Calculated properties

r2SCAN+rVV10//rev-vdW-DF2 run on BH2 adsorbed on the Mo(110) surface precovered with 8.0 × 10^14 O atoms/cm², surface cell area 1.12 nm² (remark: the same calculation in rev-vdW-DF2 missed its lab check on clean surfaces) finished: formation energy (against BH3(g) and H2(g)) = -1.93 eV, change in adsorption energy from the clean surface (positive if weaker) = 0.72 eV
optB88-vdW//rev-vdW-DF2 run on Al(CH3)F adsorbed on the W (110) facet (remark: the same calculation in rev-vdW-DF2 missed its lab check; some starts fell apart, so it may be short-lived) finished: formation energy (against Al(s), CH4(g), HF(g) and H2(g)) = -2.39 eV
optB88-vdW//rev-vdW-DF2 run on CH2OH adsorbed on HfN(100) exposing both Hf and N atoms (remark: the same calculation in rev-vdW-DF2 missed its lab check; the program warned about an electronic state) finished: formation energy (against CH4(g), H2O(g) and H2(g)) = 0.27 eV
RPBE//rev-vdW-DF2 run on CH2N adsorbed on the nitrogen-terminated (10-11) face of epsilon-phase TaN (remark: the same calculation in rev-vdW-DF2 missed its lab check) finished: formation energy (against CH4(g), NH3(g) and H2(g)) = 0.64 eV